## monoclinic ordered Ba0.6Sr0.2Ca0.2O (Cm)
PBEsol results
remark: doubtful: the cell and its end members may not have kept one structure
energy of mixing from Sr4CaO5 and Ba4CaO5 in the I4/m structure: 13.73 meV/atom